DFT results

At the r²SCAN molecular dynamics level, one impact of a neutral 15 eV Ar atom on bare MgO(100) (incident along the normal, aimed at a point 0.1 Å from the highest atom, which is O, on a line that passes 0.09 Å from O at the top and 0.10 Å from Mg 2.1 Å below the top, slab at 0 K, depths below the host's highest atom, negative above it) (remark: the total energy wasn't well conserved; one trajectory, not a mean) shows a potential energy gain after 76.3 fs of 8.47 eV, a potential energy gain after 94.1 fs of 5.37 eV, a potential energy gain after 109.1 fs of 5.92 eV, a potential energy gain after 124.1 fs of 5.92 eV, a potential energy gain after 139.1 fs of 4.81 eV and a potential energy gain after 181.1 fs of 6.46 eV.
At the r²SCAN molecular dynamics level, one impact of a neutral 25 eV Kr atom on clean Cu(111) (normal incidence, aimed 0.1 Å from the topmost Cu atom, impact parameters 0.10 Å to top-layer Cu and 1.36 Å to Cu lying 2.1 Å below the top, slab temperature 0 K, depth measured from the topmost host atom (negative above it)) (remark: one trajectory, not a mean) shows a potential energy gain after 1.3 fs of -0.04 eV, a potential energy gain after 9.8 fs of -0.05 eV, a potential energy gain after 18.4 fs of 0.09 eV, a potential energy gain after 27.1 fs of 1.17 eV, a potential energy gain after 36.4 fs of 10.00 eV and a potential energy gain after 38.7 fs of 12.20 eV.
According to r²SCAN molecular dynamics, one impact of a neutral 25 eV Xe atom on Si(100)-(2×1), with one F on each dimer atom (incident along the normal, on a line that passes 1.31 Å from Si 2.5 Å below the top and 0.63 Å from Si 3.9 Å below the top, slab at 0 K, depths below the host's highest atom, negative above it) (remark: one trajectory, not a mean) has a potential energy gain after 675.1 fs of 13.96 eV.
According to r²SCAN molecular dynamics, the recoil ejection of AlF from the surface of initially clean Al(100) with 9.4 F atoms added per nm² (single trajectory, recoil energy 10.63 eV, whole AlF group kicked along the outward surface normal, 4 Al–F bonds to the surface, group's Al atom 2.09 Å below the topmost atom, 1.27 nm² cell, 0 K) (remark: may be off, as the trajectory didn't conserve energy well) has a potential energy gain after 8.11 fs of 1.52 eV, a potential energy gain after 16.87 fs of 4.14 eV, a potential energy gain after 27.41 fs of 5.39 eV, a potential energy gain after 40.27 fs of 5.45 eV, a potential energy gain after 56.7 fs of 5.60 eV and a potential energy gain after 73.41 fs of 6.35 eV.
At the r²SCAN molecular dynamics level, the recoil ejection of H2O from the surface of a-HfO2 dosed with 7.5 HCl per nm², starting from the bare surface (one trajectory at 0 K in a 1.19 nm² cell, H2O (no covalent bonds to the surface, O 0.14 Å under the highest atom) recoiling as a whole along the outward normal with 0.671 eV) (remark: may be off, as the trajectory didn't conserve energy well; a learned potential made the glass) shows a potential energy gain after 20.8 fs of 0.16 eV, a potential energy gain after 43.3 fs of 0.32 eV, a potential energy gain after 71.8 fs of 0.45 eV and a potential energy gain after 104.8 fs of 0.50 eV.
At the r²SCAN molecular dynamics level, one impact of a neutral 25 eV F atom on substrate-free single-layer h-BN (normal incidence on a 0 K slab, aimed 0.1 Å off the highest B, the path missing an B at the top by 0.10 Å and an N at the top by 1.38 Å, z measured downward from the host's highest atom, negative above it) (remark: one trajectory, not a mean) shows a potential energy gain after 0.6 fs of -0.42 eV, a potential energy gain after 4.5 fs of -0.54 eV, a potential energy gain after 8.4 fs of -0.49 eV, a potential energy gain after 12.3 fs of 3.79 eV, a potential energy gain after 14.7 fs of 14.06 eV and a potential energy gain after 28.1 fs of 11.33 eV.
According to r²SCAN molecular dynamics, the recoil ejection of N from the surface of clean (10-10) surface of GaN (outward normal impulse on an outermost nitrogen atom bound to the surface via 3 gallium neighbors, recoil energy 8.135 eV, one trajectory in a 0.99 nm² simulation cell at 0 K) has a potential energy gain after 5.2 fs of 1.14 eV, a potential energy gain after 11.2 fs of 3.75 eV, a potential energy gain after 17.76 fs of 5.24 eV, a potential energy gain after 27.1 fs of 5.71 eV, a potential energy gain after 37.62 fs of 5.94 eV and a potential energy gain after 51.27 fs of 6.18 eV.
According to r²SCAN molecular dynamics, the recoil ejection of MoBr2 from the surface of initially clean Mo(110) with 7.2 Br atoms added per nm² (single trajectory, E_recoil = 9.642 eV, whole-group kick of MoBr2 (shared ligands counted) outward along the surface normal, 10 Mo-Mo + 4 Br-Mo anchoring bonds, Mo depth 2.08 Å below the highest atom, 0.84 nm² cell at 0 K) has a potential energy gain after 244.53 fs of 8.06 eV and a potential energy gain after 328.53 fs of 8.18 eV.
At the r²SCAN molecular dynamics level, the recoil ejection of SiF2(OH) from the surface of α-cristobalite SiO2(101) with 4.9 F per nm², then modified (added HF: 3.7 per nm²) (kick along the outward normal to the group SiF2(OH) as a whole, which has 1 Si-O bond to the surface and whose Si lies 1.03 Å below the highest atom, 1.63 nm² cell at 0 K, one trajectory after a recoil of 13.49 eV) shows a potential energy gain after 124.43 fs of 10.88 eV.
At the r²SCAN molecular dynamics level, the recoil ejection of AlF from the surface of fluorinated α-Al2O3(0001), with 15.3 bridging F per nm², then modified (O replaced by 2 F: 0.7 per nm²) (13.75 eV recoil along the outward surface normal applied to AlF as a unit, bridging ligands included, 2 Al-O, 3 Al-F and 1 F-Al surface bonds, Al 3.50 Å beneath the topmost atom, 1.37 nm² supercell, T = 0 K, single MD trajectory) (remark: may be off, as the trajectory didn't conserve energy well) shows a potential energy gain after 7.26 fs of 2.56 eV, a potential energy gain after 15.51 fs of 4.65 eV, a potential energy gain after 25.51 fs of 6.71 eV, a potential energy gain after 38.58 fs of 8.36 eV, a potential energy gain after 52.34 fs of 7.98 eV and a potential energy gain after 67.35 fs of 8.40 eV.
According to r²SCAN molecular dynamics, the recoil ejection of Ti from the surface of TiN(100) with 2 O substituted for each N at 8.4 per nm², from the bare surface (Ti sitting 0.61 Å below the top atom, 4-fold coordinated to substrate O, one run after a 15.6 eV kick straight out along the normal, lateral cell area 0.71 nm², 0 K) has a potential energy gain after 6.96 fs of 1.88 eV, a potential energy gain after 14.36 fs of 2.56 eV, a potential energy gain after 20.84 fs of 3.72 eV, a potential energy gain after 29.42 fs of 6.07 eV, a potential energy gain after 39.54 fs of 8.11 eV and a potential energy gain after 49.66 fs of 8.84 eV.
At the r²SCAN molecular dynamics level, the recoil ejection of SiO from the surface of H-capped Si0.5Ge0.5(100)-(2×1) surface (one H per dimer atom) to which 13.1 O per nm² have been added (SiO kicked as a unit along the outward surface normal, shared ligands included, bound by 3 Si-O and 1 O-Si bonds, Si 4.83 Å below the topmost atom, 1.22 nm² supercell, T = 0 K, one 22.4 eV recoil trajectory) shows a potential energy gain after 5.53 fs of 3.43 eV, a potential energy gain after 11.58 fs of 8.57 eV, a potential energy gain after 18.76 fs of 11.69 eV, a potential energy gain after 28.63 fs of 12.54 eV, a potential energy gain after 38.99 fs of 13.16 eV and a potential energy gain after 50.54 fs of 14.06 eV.